DFT results

We ran r2SCAN+U on Mg3FeO4 [C2/m] and found that its magnetic moment is 0.00 μB/atom. When Cs3BO3 [Cmcm] (no spin) is calculated with DFT (PBE), the formation energy is -1.83 eV/atom. We ran DFT (r2SCAN) on Cs2RbAs [F-43m] and found that its formation energy is -0.39 eV/atom. When Rb3Pd4F12 [P4/mmm] is calculated with DFT (PBEsol), the magnetic moment is 0.00 μB/atom. We ran DFT (r2SCAN) on CsMn2Te2 [Fmmm] and found that its volume is 31.3 Å³/atom. When Rb3NiO2(O2)2 [P-1] is calculated with r2SCAN+U, the calculated band gap is 0.68 eV. We ran r2SCAN+rVV10 on BeAlAsTe [Pmn21] and found that its density is 4.38 g/cm³, its energy above competing phases is 23 meV/atom and its cohesive energy is 3.81 eV/atom. When MnCrF6 [P-1] is calculated with r2SCAN+U, the volume is 11.9 Å³/atom. When Cs2KEuF6 [Fm-3m] is calculated with DFT (r2SCAN), the calculated band gap is 0.98 eV. We ran DFT (PBE) on ScUS3 [Cmcm] and found that its density is 6.06 g/cm³, its energy above competing phases is 24 meV/atom, its cohesive energy is 5.60 eV/atom and its states at Fermi level is 0.35 per eV per atom. We ran r2SCAN+U on Be2MnO4 [C2/m] and found that its largest atomic moment is 2.60 μB, its magnetisation is 0.00 T and its lead of parallel spins over the best other order is -1.6 meV per magnetic atom. We ran hybrid DFT (HSE06) on Fe3O2F5 [C2] and found that its band gap by HSE06 is 3.92 eV.